crystal, case, method, remark, result
amorphous InGaZnO4 of low density (4.75 g/cm³), "O atom (bonded to 3 Ga; 2.63 Å from the defect) at an O vacancy holding one H (charge -1; as H on metal; the missing O was bonded to 2 In and 1 Ga; nearest metals Ga at 1.8 Å, In at 2.2 Å, Zn at 2.7 Å, Ga at 3.0 Å and In at 3.2 Å)", LAK on r²SCAN geometries, "such values missed their lab check; a learned potential made the glass; it may ionize in a larger cell; metals trap two of the electrons, and in HSE06 such forms are almost never as stable as charge +1", electric quadrupole coupling constant C_Q of the O-17 nucleus 5.40 MHz
amorphous oxide with a metal composition of In:Ga:Zn = 10:1:1, "O atom (bonded to 3 In and 1 Ga at 1.95 to 2.42 Å), defect-free, quenched sample 2", DFT (r2SCAN), such values missed their lab check; a learned potential made the glass, electric quadrupole coupling constant C_Q of the O-17 nucleus -1.93 MHz; asymmetry parameter η of the electric field gradient tensor 0.72
amorphous oxide with a metal composition of In:Ga:Zn = 1:2:1, "O atom (bonded to 1 In, 1 Ga and 1 Zn; 2.84 Å from the defect) at an O vacancy holding two H (charge 0; as two H on metals; the missing O was bonded to 3 In; nearest metals In at 2.1 Å, In at 2.1 Å, In at 2.1 Å, Ga at 3.2 Å and Zn at 3.7 Å)", HSE06 on r²SCAN geometries, such values missed their lab check; a learned potential made the glass, electric quadrupole coupling constant C_Q of the O-17 nucleus 4.43 MHz
amorphous oxide with a metal composition of In:Ga:Zn = 3:2:1, "O atom (neighbours Ga at 1.91 Å (which has 4 O), In at 2.10 Å (6 O), In at 2.11 Å (5 O); 2.44 Å from the defect) at an O vacancy holding one H (charge -1; as H on metal; the missing O was bonded to 2 In and 2 Ga; nearest metals Ga at 2.0 Å, In at 2.1 Å, In at 2.2 Å, Ga at 2.2 Å and In at 3.5 Å)", LAK on r²SCAN geometries, "such values missed their lab check; a learned potential made the glass; metals trap two of the electrons, and in HSE06 such forms are almost never as stable as charge +1", electric quadrupole coupling constant C_Q of the O-17 nucleus 2.32 MHz; asymmetry parameter η of the electric field gradient tensor 0.88
amorphous In-Ga-Zn oxide (In:Ga:Zn = 1:1:4), "O atom (bonded to 2 Ga and 1 Zn at 1.86 to 2.06 Å), defect-free, quenched sample 1", LAK on r²SCAN geometries, such values missed their lab check; a learned potential made the glass, electric quadrupole coupling constant C_Q of the O-17 nucleus 4.13 MHz
amorphous In-Ga-O with In:Ga = 3:1, "O atom (bonded to 3 In; 3.60 Å from the defect) at an O vacancy (charge +2; the missing O was bonded to 4 In; nearest metals In at 2.3 Å, In at 2.3 Å, In at 2.5 Å, In at 3.0 Å and In at 3.2 Å)", LAK on r²SCAN geometries, such values missed their lab check; a learned potential made the glass; includes a lasting rearrangement of the glass, electric quadrupole coupling constant C_Q of the O-17 nucleus 4.36 MHz
amorphous In-Ga-O with In:Ga = 2:1, "O atom (bonded to 3 In and 1 Ga; 2.63 Å from the defect) at interstitial H (charge +1; as a hydroxyl; nearest metals Ga at 2.5 Å, Ga at 2.6 Å, Ga at 2.6 Å, In at 2.8 Å and In at 2.9 Å)", DFT (r2SCAN), such values missed their lab check; a learned potential made the glass, electric quadrupole coupling constant C_Q of the O-17 nucleus -1.68 MHz; asymmetry parameter η of the electric field gradient tensor 0.75
amorphous In-Zn-O with In:Zn = 2:1, "O atom (bonded to 2 In and 1 Zn; 3.19 Å from the defect) at an O vacancy holding one H (charge +1; as H on metal; the missing O was bonded to 3 In; nearest metals In at 2.0 Å, In at 2.1 Å, In at 2.8 Å, In at 3.3 Å and In at 3.7 Å)", HSE06 on r²SCAN geometries, such values missed their lab check; a learned potential made the glass, electric quadrupole coupling constant C_Q of the O-17 nucleus 5.41 MHz
amorphous Ga₂O₃ (a-Ga₂O₃), "O atom (bonded to 3 Ga at 1.87 to 1.95 Å), defect-free, quenched sample 2", DFT (r2SCAN), such values missed their lab check; a learned potential made the glass, electric quadrupole coupling constant C_Q of the O-17 nucleus 5.57 MHz; asymmetry parameter η of the electric field gradient tensor 0.37
amorphous In-Ga-O with In:Ga = 1:5, "O atom (bonded to 2 In and 2 Ga; 2.96 Å from the defect) at an O vacancy (charge 0; the missing O was bonded to 2 In and 2 Ga; nearest metals In at 2.0 Å, In at 2.0 Å, Ga at 2.1 Å, Ga at 2.5 Å and Ga at 3.1 Å)", DFT (r2SCAN), such values missed their lab check; a learned potential made the glass, electric quadrupole coupling constant C_Q of the O-17 nucleus 3.70 MHz; asymmetry parameter η of the electric field gradient tensor 0.57
amorphous In-Zn-O with In:Zn = 1:1, "O atom (bonded to 3 In; 2.67 Å from the defect) at an O vacancy (charge +2; the missing O was bonded to 4 In; nearest metals In at 2.1 Å, In at 2.3 Å, In at 2.6 Å, In at 2.7 Å and Zn at 3.0 Å)", HSE06 on r²SCAN geometries, such values missed their lab check; a learned potential made the glass; includes a lasting rearrangement of the glass, electric quadrupole coupling constant C_Q of the O-17 nucleus 4.63 MHz
amorphous In₂O₃ (a-In₂O₃), "O atom (bonded to 4 In at 2.14 to 2.28 Å) (the lower in coupling of 2 such), defect-free, quenched sample 3", HSE06 on r²SCAN geometries, such values missed their lab check; a learned potential made the glass, electric quadrupole coupling constant C_Q of the O-17 nucleus -3.14 MHz
amorphous Ga-Zn oxide (Ga:Zn = 5:1), "O atom (bonded to 3 Ga and 1 Zn; 2.62 Å from the defect) at interstitial H (charge -1; as H on metal; nearest metals Ga at 1.7 Å, Ga at 2.0 Å, Ga at 2.2 Å, Ga at 2.7 Å and Ga at 2.9 Å)", LAK on r²SCAN geometries, such values missed their lab check; a learned potential made the glass; usually not the lowest form at this charge, electric quadrupole coupling constant C_Q of the O-17 nucleus -1.47 MHz
amorphous oxide with a metal composition of In:Ga:Zn = 2:3:1, "O atom (bonded to 1 Ga and 3 Zn; 3.22 Å from the defect) at an O vacancy holding one H (charge +1; as H on metal; the missing O was bonded to 1 In, 2 Ga and 1 Zn; nearest metals Ga at 2.0 Å, Ga at 2.2 Å, Zn at 2.2 Å, In at 2.6 Å and Ga at 2.9 Å)", HSE06 on r²SCAN geometries, such values missed their lab check; a learned potential made the glass; includes a lasting rearrangement of the glass, electric quadrupole coupling constant C_Q of the O-17 nucleus -1.76 MHz
amorphous In-Ga-Zn oxide (In:Ga:Zn = 4:2:3), "O atom (bonded to 3 In and 1 Zn; to 2 In and 1 Zn without the defect; 3.58 Å from the defect) at interstitial H (charge -1; as a hydroxyl; nearest metals Zn at 2.5 Å, Zn at 2.5 Å, In at 2.6 Å, In at 2.9 Å and In at 3.0 Å)", DFT (r2SCAN), "such values missed their lab check; a learned potential made the glass; it may ionize in a larger cell; metals trap two of the electrons, and in HSE06 such forms are almost never as stable as charge +1", electric quadrupole coupling constant C_Q of the O-17 nucleus 2.38 MHz; asymmetry parameter η of the electric field gradient tensor 0.55
amorphous oxide with a metal composition of In:Ga:Zn = 2:1:1, "O atom (bonded to 3 In and 1 Ga at 1.95 to 2.45 Å), defect-free, quenched sample 7", r²SCAN with semicore states, such values missed their lab check; a learned potential made the glass, electric quadrupole coupling constant C_Q of the O-17 nucleus 2.73 MHz
amorphous oxide with a metal composition of In:Ga:Zn = 2:2:1, "O atom (bonded to 2 In, 1 Ga and 1 Zn; 2.98 Å from the defect) at interstitial H (charge -1; as a hydroxyl; nearest metals Ga at 2.3 Å, In at 2.6 Å, In at 2.7 Å, Ga at 2.7 Å and In at 2.9 Å)", LAK on r²SCAN geometries, "such values missed their lab check; a learned potential made the glass; the structure isn't a minimum in HSE06; metals trap two of the electrons, and in HSE06 such forms are almost never as stable as charge +1", electric quadrupole coupling constant C_Q of the O-17 nucleus -1.87 MHz
amorphous oxide with a metal composition of In:Ga:Zn = 1:3:2, "O atom (bonded to 2 Ga and 1 Zn; 2.49 Å from the defect) at an O vacancy holding one H (charge -1; as H on metal; the missing O was bonded to 2 Ga and 1 Zn; nearest metals Zn at 1.2 Å, Ga at 1.8 Å, Ga at 2.2 Å, Zn at 3.1 Å and Zn at 3.6 Å)", DFT (r2SCAN), "such values missed their lab check; a learned potential made the glass; metals trap two of the electrons, and in HSE06 such forms are almost never as stable as charge +1; includes a lasting rearrangement of the glass", electric quadrupole coupling constant C_Q of the O-17 nucleus 5.94 MHz; asymmetry parameter η of the electric field gradient tensor 0.39
amorphous oxide with a metal composition of In:Ga:Zn = 3:1:2, "O atom (bonded to 3 In and 1 Zn at 1.99 to 2.31 Å), defect-free, quenched sample 1", DFT (r2SCAN), such values missed their lab check; a learned potential made the glass, electric quadrupole coupling constant C_Q of the O-17 nucleus -1.43 MHz; asymmetry parameter η of the electric field gradient tensor 0.73
amorphous In-Ga-Zn oxide (In:Ga:Zn = 4:1:1), "O atom (bonded to 2 In and 1 Ga; 3.95 Å from the defect) at an O vacancy holding one H (charge -1; as H on metal; the missing O was bonded to 3 In and 1 Ga; nearest metals In at 1.6 Å, In at 1.7 Å, In at 2.5 Å, In at 3.3 Å and In at 3.4 Å)", DFT (r2SCAN), "such values missed their lab check; a learned potential made the glass; it may ionize in a larger cell; metals trap two of the electrons, and in HSE06 such forms are almost never as stable as charge +1", electric quadrupole coupling constant C_Q of the O-17 nucleus 4.32 MHz; asymmetry parameter η of the electric field gradient tensor 0.58
amorphous In-Zn-O with In:Zn = 5:1, "O atom (bonded to 3 In and 1 Zn; 2.29 Å from the defect) at interstitial H (charge -1; as H on metal; nearest metals In at 1.9 Å, In at 2.0 Å, In at 2.2 Å, In at 3.2 Å and Zn at 3.3 Å)", HSE06 on r²SCAN geometries, such values missed their lab check; a learned potential made the glass; usually not the lowest form at this charge, electric quadrupole coupling constant C_Q of the O-17 nucleus 1.77 MHz
amorphous oxide with a metal composition of In:Ga:Zn = 5:1:6, "O atom (bonded to 2 In and 2 Zn; 2.98 Å from the defect) at an O vacancy (charge +2; the missing O was bonded to 3 In and 1 Zn; nearest metals In at 2.4 Å, In at 2.5 Å, Zn at 2.7 Å, In at 2.9 Å and Zn at 3.1 Å)", LAK on r²SCAN geometries, such values missed their lab check; a learned potential made the glass, electric quadrupole coupling constant C_Q of the O-17 nucleus -2.15 MHz
amorphous In-Ga-Zn oxide (In:Ga:Zn = 5:1:3), "O atom (neighbours Ga at 1.95 Å (which has 4 O), In at 2.10 Å (6 O), In at 2.12 Å (6 O); 3.27 Å from the defect) at an O vacancy (charge 0; the missing O was bonded to 1 Ga and 2 Zn; nearest metals Ga at 1.6 Å, Zn at 1.7 Å, Zn at 1.7 Å, Zn at 3.0 Å and Zn at 3.2 Å)", DFT (r2SCAN), "such values missed their lab check; a learned potential made the glass; the sign means little, as η is near 1", electric quadrupole coupling constant C_Q of the O-17 nucleus -4.35 MHz; asymmetry parameter η of the electric field gradient tensor 0.87
amorphous Ga-Zn-O with Ga:Zn = 1:5, "O atom (bonded to 3 Zn; 3.74 Å from the defect) at an O vacancy (charge +2; the missing O was bonded to 4 Zn; nearest metals Zn at 2.3 Å, Zn at 2.7 Å, Zn at 2.8 Å, Zn at 3.4 Å and Zn at 3.7 Å)", LAK on r²SCAN geometries, such values missed their lab check; a learned potential made the glass, electric quadrupole coupling constant C_Q of the O-17 nucleus 3.60 MHz